Computed values

Calculations on VMoN2 (P-3m1) (uniaxial strain ∥ [0001]: +3%) with DFT-r2SCAN yield a volume of 9.5 Å³/atom.
With DFT-PBEsol, we obtain for In2AlAs3 (Pm) (remark: doubtful: the gap is so narrow that the bands may be inverted) an electron effective mass of 0.02 m_e.